Q: What does PBEsol ΔSCF on r2SCAN+rVV10 geometries give for a surface Zn atom (bonded to O and 2 F, and to O of the adsorbate; 0.9 Å below the adsorbate-free surface's top heavy atom; one of 2 alike) beside reacted acetylacetone (enol) (split into C5H7O2 (on Zn) and H (on O)) on fluorinated wurtzite ZnO(10-10) with 11.9 F per nm² (coverage 0.75 × 10¹⁴ cm⁻²) (remark: its lab check passed, but had no case like this; the surface is metastable, as it has a lower form; its calibration, in a metal, may not carry over; other products may be lower)?
A: The core-level Zn 2p3/2 binding energy (from the vacuum level of the adsorbate-free surface, calibrated to one measured line) is 1027.65 eV.